DFT results

Compound  Space group  Theory  Remark  Excess enthalpy over a mechanical mixture of I-42m Li2CdGeS4 and I-42m Li2ZnGeS4 [meV per atom]
Li4ZnCdGe2S8  Amm2, orthorhombic  r2SCANh  doubtful: it includes the strain energy of another functional's geometry  5.579